Calculated properties

At the DFT (r2SCAN) level, Sr2CuO2Br [R-3m] shows an incompressibility of 53 GPa.